First-principles data

At the HSE06 level, a Si dangling bond (backed by three Si, a centre of the Pb family) near the interface of SiO2 on (001) silicon (model 2) (in the silicon, 1.3 Å away from interface 2) (remark: one site in one model; this method failed its lab check) shows an ε(0/-1) − E_VBM, Si of 0.72 eV, a trap depth below the Si conduction band, 0/-1 transition of 0.41 eV, a (0/-1) charge transition level above the VBM of amorphous SiO2 of 4.45 eV and a trap depth below the conduction band of amorphous SiO2, 0/-1 transition of 3.02 eV.